DFT (r2SCAN) run on AsHRb2Zn (space group P21/m) finished: average volume per atom = 28.6 A^3/atom
DFT (PBEsol) run on AgGaSr2 (space group Amm2) finished: average volume per atom = 30.2 A^3/atom
HSEsol run on LaAu3As2 (space group P-1) finished: near-Fermi-level density of states (DOS, window half-width ≈ 0.4 eV) = 0.117 states/eV per atom
DFT (LDA) run on rock-salt NSc (space group Fm-3m), Re dopant on a Sc site (Re_Sc), 1 in 16 finished: cell spin magnetic moment = 1.997 Bohr magnetons, max. atomic spin moment ms = 1.054 Bohr magnetons
PBEsol+D3 run on Al3Ga3N5P (space group P1) (remark: doubtful: it includes the strain energy of another functional's geometry) finished: enthalpy of formation = -0.98 eV atom⁻¹
DFT (PBEsol) run on KLiCu2Cl4 (space group I222), (001) surface, 16.0 Å film finished: valence band maximum below the vacuum level = 5.30 eV
DFT (PBEsol) run on NTi3Zn2 (space group P4132) finished: enthalpy of formation = -0.83 eV atom⁻¹
DFT (r2SCAN) run on AlCoCu3Ta (space group R3m) finished: average volume per atom = 12.7 A^3/atom
DFT (r2SCAN) run on Sc3Se (space group Pnma), La dopant on a Sc site (La_Sc) (14-fold site), 1 in 24 finished: ΔE_sub = 0.45 eV
hybrid DFT (HSE06) run on BaCdP2O7 (space group P-1), neutral P vacancy (site 1 of 2), 44-atom cell finished: mean radial shift ⟨Δr⟩ of the defect's first neighbours (negative if inward) = -0.381 Å, maximum change in position of a host atom = 1.719 Å
DFT (PBEsol) run on Al2Hf3Ti3 (space group Pmmm), Ge dopant on an Al site (Ge_Al), 1 in 8 finished: ΔE_sub = -0.44 eV
r2SCAN+rVV10 run on Ca2O4Sn (space group Imma), vanadium dopant on a Sn site, 1 in 4 finished: ΔE_sub = -2.02 eV
DFT (r2SCAN) run on Pt3S5Se5Ti2 (space group Cm), ultrathin sheet, 2 layers finished: calculated minimum vertical band gap = 0.396 eV
DFT (PBEsol) run on HfVO4 (space group P21/c), (010) surface, 7.7 Å film finished: magnetization M = 0.11 μB/atom
DFT (r2SCAN) run on FeAl2B2 (space group P4/mbm), neutral Al-on-Fe antisite, 40-atom cell finished: near-Fermi-level density of states (DOS, window half-width ≈ 0.4 eV) = 0.271 states/eV per atom, spin polarisation near the Fermi level = -3.98 %, cell spin magnetic moment = 3.963 Bohr magnetons, max. atomic spin moment ms = 0.995 Bohr magnetons
DFT (r2SCAN) run on Al2Ga5Sb7 (space group Cm), Cd dopant on a Ga site (Cd_Ga) (site 2 of 5), 1 in 15 finished: lattice parameter a = 7.547 Å, cell length b = 4.356 Å, c-axis length = 24.98 Å, mean dopant-site bond length (CN = 4) = 2.762 Å, change in average atomic volume = 0.724 %